Calculated properties

* MoSnTe4 (space group P-6m2): TPSS average DOS within approximately ±0.2 eV of the Fermi level 0.392 states/eV per atom
* Cu5FeSe6 (space group P3m1), -3% biaxial strain in the (0001) plane: PET-OMat-S (machine-learned potential) cell volume per atom 19.3 A^3/atom
* Ta3NbC4 (space group Cmmm): LAK enthalpy of formation -0.67 eV per atom
* Ni7ZnO8 (space group Amm2): PBE+U enthalpy of formation -1.16 eV per atom
* KCu2NbSe4 (space group Ama2), -0.8% biaxial strain in the (001) plane: DFT-PBE distance from niobium to the furthest atom in its first coordination sphere 2.473 Å, perpendicular strain ε⊥ along the (001) normal 0.238 %
* ordered Zr0.5Hf0.5O2 (space group P-4m2), +1% biaxial strain in the (001) plane: DFT-PBEsol strain energy Es 3.718 meV atom⁻¹, ⟨σ∥⟩ (tension positive) 5.738 GPa
* ReO3-type WO3, +1% uniaxial strain along [001]: DFT-PBEsol crystallographic density Dx 6.911 g/cc, mean NN distance 1.908 Å, minimum first-shell distance around W 1.903 Å, distance from tungsten to the furthest atom in its first coordination sphere 1.923 Å, average lateral strain -0.065 %; vs observed: unstrained WO3 (P21/c): density = 7.3 g/cm³
* NaBiTi2O6 (space group P4mm): DFT-PBEsol enthalpy of formation -2.52 eV per atom
* anti-NiAs-type NbN: MS2 (remark: doubtful) mean Fermi speed 4.572 10⁵ m/s
* ordered Cd0.5Hg0.5Se (space group R3m), -2% biaxial strain in the (0001) plane: PBE+D3(BJ) strain energy Es 5.975 meV atom⁻¹, ⟨σ∥⟩ (tension positive) -1.575 GPa
* TiNiAl2 (space group I4/mmm): DFT (r2SCAN) (remark: doubtful) enthalpy of formation -0.36 eV per atom
* ordered TiS0.5Se1.5, nanosheet: RPBE calculated band gap 0.00 eV
* ordered Ge0.4Si0.6O2 (space group C2): DFT (r2SCAN) unit cell dimension a 10.50 Å, b-axis length 12.31 Å, c-axis lattice parameter 7.364 Å, crystallographic density Dx 1.907 g/cc, mean NN distance 1.639 Å, lattice angle β of the conventional cell 134.5 degrees
* hexagonal CuSe, +1.2% biaxial strain in the (0001) plane: PET-OMAD-S (machine-learned potential) strain energy Es 3.317 meV atom⁻¹, ⟨σ∥⟩ (tension positive) 2.231 GPa
* CuBr, nanosheet, on the lattice of CuI: DFT-PBE E_vac − E_CBM 3.65 eV
* ordered CdIn0.5Ga1.5O4 (space group R-3m): DFT-PBE (remark: doubtful) mh* (harmonic average over directions) 2.587 m_0